We ran HSE06 on tetragonal RhCo4 (I4/m) (+2% equibiaxial strain in (001)) and found that its theoretical VBM–CBM gap is 0.00 eV.
We ran r2SCAN on pyrochlore calcium pyrotantalate (at a pressure of 2.5 GPa) and found that its static dielectric constant κ is 55.4. Experimentally, Ca2Ta2O7 (monoclinic weberite polytype) at ambient pressure has a static permittivity of 22.6 (ceramic, microwave frequency, corrected for porosity).
We ran HSE06 on monoclinic H2Ba2SOI2 (Cm) and found that its theoretical smallest direct gap is 4.544 eV.
We ran PBEsol on trigonal ordered Ga0.75Al0.25P0.5As0.5 (P3m1) (+2.4% strain applied along the [1-100] axis) and found that its lowest q = 0 optical phonon frequency ν_opt (minus sign if imaginary) is 48.84 cm⁻¹.
We ran r2SCAN on Zr3Te2Se (R32) and found that its average volume per atom is 22.9 A^3/atom.
When cubic cesium lithium sulfate (F-43m) is calculated with SevenNet-0 (machine-learned potential), the aggregate compressional wave velocity VP is 4.252 km/s, the aggregate shear-wave velocity VS is 2.191 km/s and the elastic-constant Debye temperature TD is 280.2 K.
We ran r2SCAN on rhombohedral Mn3Hg2S2Te3 (R3m) (in the Hg2Zn3S2Te3 lattice) and found that its DOS within ~0.2 eV of EF is 0.051 states/eV per atom, its near-EF spin polarization is 50.98 % and its max. atomic spin moment ms is 4.501 μB.
We ran PBEsol on CaN6 (Fddd) and found that its average volume per atom is 13.0 A^3/atom.
When Tl2SnPbSe3 (Cm) (on the lattice of Tl2SnPbS3) is calculated with r2SCAN, the lowest q = 0 optical phonon frequency ν_opt (minus sign if imaginary) is 34.67 cm⁻¹.
We ran r2SCAN on CsSbSTe (R3m) and found that its effective mass of electrons is 0.19 mₑ.
When rhombohedral NiAl (R-3m) is calculated with HISS, the DOS within ~0.2 eV of EF is 0.233 states/eV per atom and the average electron speed at the Fermi level is 10.57 10⁵ m/s.
We ran rMS-RPBEl on cubic AlRu2Nb (Fm-3m) (+1.6% strain applied along the [001] axis) and found that its DOS within ~0.2 eV of EF is 0.052 states/eV per atom, its energy relative to the unstrained structure is 3.811 meV/atom and its uniaxial stress (tension positive) is 5.412 GPa.
We ran AFQMC on NaSrAs (F-43m) and found that its cohesive energy of the solid is 2.880 eV/atom.
When Cd4Zn4S7Se (P3m1) is calculated with PBEsol, the directional harmonic mean hole mass ⟨1/mh*⟩⁻¹ is 0.390 mₑ, the Voigt–Reuss–Hill shear modulus is 22.47 GPa, the E_VRH is 60.51 GPa, the elastic modulus C11 is 94.32 GPa and the elastic modulus C12 is 50.18 GPa.
We ran r2SCAN on rhombohedral cesium tribromide (R-3m) and found that its static dielectric constant κ is 7.9.
When tetragonal In2Cu4TiMg (P4/mmm) is calculated with HSE06, the DOS within ~0.2 eV of EF is 0.322 states/eV per atom.
When monoclinic CdSn2O2Cl2 (C2/m) is calculated with DD-RSH-CAM, the theoretical VBM–CBM gap is 3.55 eV.
When orthorhombic AlV5 (Cmmm) (in the Nb5Al lattice) is calculated with HSE06 (remark: without LO-TO splitting), the highest optical phonon frequency at Γ is 294 cm⁻¹.
When rhombohedral GaAg2Sr (R-3m) (uniaxial ε_[1-100] = +1.6%, ε⊥ = 0) is calculated with HSE06, the DOS within ~0.2 eV of EF is 0.459 states/eV per atom, the average electron speed at the Fermi level is 7.218 10⁵ m/s and the uniaxial stress (tension positive) is 1.778 GPa.
We ran vdW-DF-cx on rhombohedral Bi4Ga4HgTe (R3m) (in the HgGa4Sb4Te lattice) and found that its DOS within ~0.2 eV of EF is 0.069 states/eV per atom.
When orthorhombic ordered In2S2Te0.5Se0.5 (Imm2) is calculated with r2SCAN, the mean bond length at the Se site for 2-fold coordination is 2.535 Å.
We ran r2SCAN on Sr3NF3 (P21/m) (on the lattice of Ba3NF3) and found that its theoretical smallest direct gap is 1.765 eV.
When trigonal HfKCsF6 (P312) is calculated with PBEsol, the average volume per atom is 22.9 A^3/atom.
When Co4GaAlSn2 (Pmmm) is calculated with PBEsol, the average volume per atom is 13.2 A^3/atom.